crystal & space group & system & method & remark & result \\
\hline
IrF6 adsorbed on the Al/Ir-terminated IrAl(110) surface & - & - & r2SCAN+rVV10//rev-vdW-DF2 & the same calculation in rev-vdW-DF2 missed its lab check; the surface itself rearranges; some starts fell apart, so it may be short-lived & ΔE_ads (negative for stable adsorption) -4.55 eV; formation energy w.r.t. Ir(s) + HF(g) + H2(g) 1.35 eV \\
hexagonal TaSi2 & P6222, #180 & vacancy-mediated Ti diffusion, occupying the Ta lattice site, associated with a missing Ta atom & DFT-r2SCAN & - & QTAIM charge of Ti in the ground-state configuration 1.28 e; magnetic moment of Ti in the lowest-energy state 0.0 μ_B; relaxation volume in the lowest-energy state -5.4 Å3; shortest Ti-Si distance in the lowest-energy state 2.57 Å; shortest Ti-Ta distance in the lowest-energy state 3.22 Å \\
amorphous Al2O3 film surface with an areal OH density of 7.2/nm² & - & reaction C6H4N3* + H* → benzotriazole at a full inhibitor layer of benzotriazole (bound by benzotriazole + OH* → C6H4N3* + H2O; 3.6 per nm²), slab cell with a surface area of 1.11 nm² & transition-state theory on ωB97M-V//r2SCAN+rVV10 & r2SCAN+rVV10 missed its lab check on layers' densities and losses; one patch of a glass that a learned potential made; other bonds change too; the loss may only thin the layer; the slab has a lower form & log10 of the net turnover frequency in s⁻¹ at 150 °C, neglecting competing reactions -2.2; log10 of the net turnover frequency in s⁻¹ at 250 °C, neglecting competing reactions 1.6; log10 of the net turnover frequency in s⁻¹ at 350 °C, neglecting competing reactions 4.2; log10 of the net turnover frequency in s⁻¹ at 450 °C, neglecting competing reactions 6.0 \\
isolated neutral K–Bi atom pair & - & collision treated classically, repulsive wall only, lowest state found, as a function of relative translational energy & scalar-relativistic PBE0 & not checked against measurements & σ_m at 100 eV 5.15 Å²; σ_m at 300 eV 3.09 Å²; σ_m at 1000 eV 1.62 Å²; σ_m at 3000 eV 0.831 Å² \\